{"formula": "β-silicon nitride", "xc": "PET-MAD-S 1.6 (machine-learned potential)", "energy difference ΔE with respect to the P31c phase [meV per atom]": -1.60}